{"compound": "Ta4AlGe (tantalum aluminum germanide)", "space_group": "#97", "system": "neutral vacant Ta site, 24-atom host supercell, chemical potentials taken from the elemental phases", "method": "optB88-vdW", "remark": "doubtful: it includes the strain energy of another functional's geometry", "defect formation enthalpy ΔH_f [eV]": 2.26}
{"compound": "Y3NbFe8 intermetallic", "space_group": "#8", "system": "neutral vacant Y site (next to 12 Fe, 3 Nb and 1 Y), 36-atom supercell", "method": "r²SCAN+rVV10", "near-Fermi-level density of states (DOS, window half-width ≈ 0.4 eV) [states/eV per atom]": 0.794, "degree of spin polarisation around E_F [%]": -52.18, "M_tot per cell [μ_B]": 43.71, "largest atomic spin magnetic moment [μ_B]": 2.655}
{"compound": "Ga3Al2As5 (gallium aluminum arsenide)", "space_group": "#8", "method": "GW (G₀W₀@PBE)", "calculated widest band gap in the vicinity of the Fermi level [eV]": 1.649, "calculated highest occupied to lowest unoccupied eigenvalue gap [eV]": 1.649, "experiment": "Al0.40Ga0.60As (alloy, F-43m): band gap = 1.92 eV (film, 296 K, band-edge photoluminescence peak energy, composition by AES)"}
{"compound": "BaSn2O3 (barium tin oxide)", "space_group": "#15", "method": "r²SCAN+D3(BJ)", "cell volume per atom [Å^3/atom]": 20.5}
{"compound": "MgY5Sc4 intermetallic", "space_group": "#123", "system": "(101) facet, 10.2-Å-thick slab", "method": "LDA", "remark": "doubtful: it includes the strain energy of another functional's geometry", "surface energy γ [J m⁻²]": 1.24}
{"compound": "In2Al5Sb7", "space_group": "Imm2", "system": "neutral Sb vacancy (site 1 of 4), 28-atom cell", "method": "r²SCAN", "remark": "doubtful", "M_tot per cell [μ_B]": 0.334, "largest atomic spin magnetic moment [μ_B]": 0.044}
{"compound": "NbTi3O8", "space_group": "Cm", "system": "N substituting for O (site 3 of 8), 1 in 24", "method": "HSE", "remark": "doubtful: it includes the strain energy of another functional's geometry", "ΔE_sub [eV]": 2.32}
{"compound": "VTaNbC3 (vanadium tantalum niobium carbide)", "space_group": "#156", "system": "neutral vacant Ta site (site 2 of 2), 48-atom host supercell, chemical potentials taken from the elemental phases", "method": "r²SCAN", "defect formation enthalpy ΔH_f [eV]": 3.90}
{"compound": "(110)-oriented Mg2SeTe surface", "space_group": "#123", "system": "14.3-Å-thick slab", "method": "HSE", "calculated direct band gap [eV]": 1.772}
{"compound": "(010)-oriented Sn6S2SeTe3 surface", "space_group": "#12", "system": "12.9-Å-thick slab", "method": "r²SCAN", "ionization potential (IP) [eV]": 4.54}
{"compound": "ScZrIn", "space_group": "P63/mmc", "system": "(10-10) surface, 4.3 Å film", "method": "r²SCAN", "remark": "doubtful: the cells may differ in a second way, such as a distortion that only some of them made, so their differences needn't come from the stated change", "near-Fermi-level density of states (DOS, window half-width ≈ 0.2 eV) [states/eV per atom]": 1.507}
{"compound": "Cd3Hg2S4Te", "space_group": "Imm2", "system": "(010) surface, 8.5 Å film", "method": "vdW-DF2", "electron affinity [eV]": 4.94}
{"compound": "Ag5Al intermetallic", "space_group": "#189", "method": "r²SCAN-L", "near-Fermi-level density of states (DOS, window half-width ≈ 0.2 eV) [states/eV per atom]": 0.269}
{"compound": "Y2Ni4ZnAs3 (yttrium nickel zinc arsenide)", "space_group": "#21", "system": "Co substitutional on Ni (site 2 of 3), substitution level 1/12", "method": "GGA-PBEsol", "near-Fermi-level density of states (DOS, window half-width ≈ 0.4 eV) [states/eV per atom]": 0.573, "degree of spin polarisation around E_F [%]": -5.66, "largest atomic spin magnetic moment [μ_B]": 0.790}
{"compound": "MgV2O6 (magnesium metavanadate)", "space_group": "#15", "system": "(001) facet, 10.8-Å-thick slab", "method": "r²SCAN+rVV10", "surface energy γ [J m⁻²]": 1.05}
{"compound": "Mg4CdBeS3Te3", "space_group": "#8", "method": "r²SCAN", "formation energy per atom [eV per atom]": -1.09}
{"compound": "ScHfIrPd intermetallic", "space_group": "#216", "method": "optB88-vdW", "near-Fermi-level density of states (DOS, window half-width ≈ 0.4 eV) [states/eV per atom]": 0.680}
{"compound": "TaWMoSe6", "space_group": "Cm", "method": "r²SCAN+rVV10", "near-Fermi-level density of states (DOS, window half-width ≈ 0.4 eV) [states/eV per atom]": 0.339}
{"compound": "Pr2Fe2O3Se2", "space_group": "#139", "method": "GGA-PBEsol", "degree of spin polarisation around E_F [%]": 69.38, "largest atomic spin magnetic moment [μ_B]": 2.804}
{"compound": "HfTi2C2N", "space_group": "#107", "method": "GGA-PBEsol", "lowest zone-center optical phonon frequency (negative if imaginary) [cm^-1]": 182.0}
{"compound": "FeCo8Ni3", "space_group": "P-31m", "system": "(10-10) surface, 3.7 Å film", "method": "HSE", "calculated E_gap [eV]": 0.00}
{"compound": "Cr2AlC (chromium aluminum carbide)", "space_group": "#166", "system": "Ga substitutional on Al, substitution level 1/7", "method": "HISS", "remark": "doubtful: the result may owe much to the strain of another method's geometry", "near-Fermi-level density of states (DOS, window half-width ≈ 0.4 eV) [states/eV per atom]": 0.202, "degree of spin polarisation around E_F [%]": -23.92, "M_tot per cell [μ_B]": 30.96, "largest atomic spin magnetic moment [μ_B]": 2.431}
{"compound": "BaTiF6 (barium hexafluorotitanate)", "space_group": "#166", "system": "(11-20) facet, 11.1-Å-thick slab", "method": "r²SCAN", "calculated E_gap [eV]": 4.87}
{"compound": "BaCa2Mg2In2 intermetallic", "space_group": "#166", "system": "(11-20) facet, 12.7-Å-thick slab", "method": "HSE", "remark": "doubtful: it includes the strain energy of another functional's geometry", "surface energy γ [J m⁻²]": 0.73}
{"compound": "NbMoCN", "space_group": "#187", "system": "neutral C-on-N antisite defect, 32-atom supercell", "method": "HSE", "near-Fermi-level density of states (DOS, window half-width ≈ 0.4 eV) [states/eV per atom]": 0.305}
{"compound": "TaNb2WP4 (tantalum niobium tungsten phosphide)", "space_group": "#25", "system": "neutral N in an interstitial position, 32-atom host supercell, chemical potentials taken from the elemental phases", "method": "r²SCAN", "defect formation enthalpy ΔH_f [eV]": 1.65}
{"compound": "Pb3Sn2S3Se2", "space_group": "#8", "system": "Sb substitutional on Se (next to 6 Pb), substitution level 1/6", "method": "HSE", "remark": "doubtful: it includes the strain energy of another functional's geometry", "ΔE_sub [eV]": 1.87}
{"compound": "MoCo2Al intermetallic", "space_group": "#123", "system": "neutral vacant Mo site, 32-atom host supercell, chemical potentials taken from the elemental phases", "method": "PET-OMat-S (machine-learned potential)", "defect formation enthalpy ΔH_f [eV]": 3.03}
{"compound": "MnAu2Ga intermetallic", "space_group": "#225", "system": "(110) facet, 4.5-Å-thick slab", "method": "PBEsol+SOC", "surface energy γ [J m⁻²]": 1.01}
{"compound": "Rh2AgSe4", "space_group": "I41/amd", "system": "neutral Rh-on-Ag antisite, 28-atom cell, from the pure elements", "method": "r²SCAN", "defect formation enthalpy ΔH_f [eV]": -0.04}
{"compound": "A15 V3Pd", "space_group": "Pm-3n", "system": "Ca substituting for V, 1 in 24", "method": "r²SCAN+SOC", "remark": "doubtful: it includes the strain energy of another functional's geometry", "ΔE_sub [eV]": 2.58}
{"compound": "(001)-oriented CrSbSe surface", "space_group": "#198", "system": "12.6-Å-thick slab", "method": "GGA-PBEsol", "surface energy γ [J m⁻²]": 0.82}